formula & case & method & remark & energy of a shear domain wall (Frenkel-Kontorova model) [eV/nm] & energy of a tensile domain wall (Frenkel-Kontorova model) [eV/nm] & width of a tensile domain wall (Frenkel-Kontorova model) [nm] \\
\hline
a parallel bilayer of WS2 sliding from AbA BcB to AbA CaC stacking & under a vertical pressure of 8 GPa, sites lettered from the bottom, anions in capitals & rev-vdW-DF2 & not checked against measurements; sensitive to the choice of valence shells & 1.928 & 3.063 & 3.40 \\
stack of two antiparallel ZrSe$_2$ monolayers slipping from the AbC AcB to the AbC BaC stacking sequence & anion sites in capitals, lowest plane first, at a biaxial strain of +4% & LDA & not checked against measurements & 0.585 & 0.874 & 6.48 \\
parallel H-MoTe$_2$ bilayer switching from AbA BcB to AbA CaC stacking by interlayer sliding & anion sites in capitals, lowest plane first, at a biaxial strain of -2% & optB86b-vdW & not checked against measurements; sensitive to the choice of valence shells & 0.940 & 1.493 & 5.82 \\